Computed values

gas-phase reaction SiH3(OEt) → SiH3(OH) + C2H4 by CCSD(T)//PBE0-D3(BJ) (remark: not checked against measurements) => activation enthalpy at 298 K (one step) 266.8 kJ/mol
(21-30)-oriented 180° domain wall in CdS with the wurtzite structure, IDB*-type boundary kinked every 2½ cells, advancing by displacement of its kinks, biaxially strained by +3% in the plane normal to the polar axis by r²SCAN+rVV10 => mean bond length of Cd (inside a domain) 2.562 Å, mean bond length of Cd (at the wall) 2.567 Å, mean bond length of Cd (at the moving wall's transition state) 2.578 Å
gaseous SiH2(NCMe), name: (acetonitrile)dihydridosilicon by ωB97M-V without VV10//ωB97X-D3(BJ) => dipole moment 7.50 D
amorphous Si3N4 surface with 4.3 NH2 nm⁻² and 4.3 NH nm⁻², reaction N-H* + MoCl5 → N-MoCl4* + HCl at a full inhibitor layer of benzotriazole (bound by benzotriazole + NH2* → C6H4N3* + NH3; 3.4 per nm²), 1.16 nm² periodic slab model by HSE06-D3(BJ)//r²SCAN+rVV10 (remark: not checked against measurements; its edge-sharing tetrahedra may be unusually reactive; one patch of a glass that a learned potential made; other bonds change too; the slab has a lower form) => reaction energy (from the separated reactants to the separated products) 0.59 eV
polar orthorhombic (Pca21) Hf0.5Zr0.5O2 with Al on 6.25% of the cation sites, Ce on 3.12% of the cation sites and compensating vacancies on 1.56% of the O sites, stress-free, one quasi-random Zr15Hf14Al2CeO63 cell, single domain, axis 1 the long one and 3 along the polarization as counted from fluorite by PBEsol (remark: not checked against measurements) => piezoelectric constant d33 -3.5 pm/V, piezoelectric constant d31 -1.8 pm/V, piezoelectric constant d32 -2.8 pm/V, piezoelectric constant d15 -2.3 pm/V, piezoelectric constant d24 11.1 pm/V, piezoelectric constant d33,f of a clamped film (along c) -4.95 pm/V
monoclinic (P21/c) ZrO2 with Ca on 3.12% of the cation sites and compensating vacancies on 1.56% of the O sites, clamped to the polar phase's (001) plane at +3% biaxial strain, in its own lowest orientation, one quasi-random Zr31CaO63 cell by PBEsol (remark: not checked against measurements) => energy relative to the polar Pca21 film -108.0 meV per formula unit
a free-standing (01-12) film of 3 cation layers cut from α (corundum, R-3c) Ga2O3, indexed on a 5.0 × 5.0 × 13.4 Å cell, bare by r²SCAN+rVV10 (remark: not checked against measurements) => surface energy (mean of both faces) 1.91 J/m², energy relative to the bulk β (C2/m) phase 1055.0 meV per cation, energy of the crystal that it was cut from relative to the bulk β (C2/m) phase -1.3 meV per cation, magnitude of the difference between its faces' vacuum levels 1.39 eV
ligand-exchange pathway from TaCl5 + Zn(C2H5)2 to Ta(C2H5)Cl4 + Zn(C2H5)Cl in the gas phase by r²SCAN-D4//ωB97X-D3(BJ) (remark: not checked against measurements) => reaction enthalpy at 298 K -38.3 kJ/mol
the reaction HCO* → CO* + H* on Si-terminated MnP-type RhSi(011) (axes b < a < c) by optB88-vdW//rev-vdW-DF2 (remark: not checked against measurements) => reaction energy (each species adsorbed separately) -0.27 eV
rutile-structured TiO2 with Ti-site Zr substitution (1 in 8 f.u.), (110) film clamped to the lattice of SnO2, space group P1, the ideal rutile cell's axes a ≤ b, single domain at 0 K and fixed strain by PBEsol (remark: the same calculation in r2SCAN+rVV10 missed its lab check; functionals give different space groups; for one orientation of the dopants; seems to include a switch that may be irreversible; the cell is polar, so this may be a frozen ferroelectric's response; undoped rutile TiO2 comes out much too soft) => permittivity between fields of ±1 MV/cm (normal to the film) 94.4, polarization induced by 1 MV/cm (normal to the film, in the stiffer sense) 6.19 μC/cm², energy density stored at 1 MV/cm (normal to the film, in the stiffer sense) 2.97 J/cm³
monoclinic ZrO2 (P21/c), chromium on the zirconium site (Cr_Zr), spin magnetic moments of 1 and 2 μB in charge states +1 and 0, respectively by DD-r²SCAN => transition level above valence band (+1/0) 1.05 eV, transition level below conduction band (+1/0) 4.96 eV
CH3CCH3 adsorbate on a Si/Ti-terminated (131) slab of C54-type TiSi2 (bulk axes a < b < c) by rev-vdW-DF2 (remark: this method missed its lab check) => formation energy (against CH4(g) and H2(g)) 1.60 eV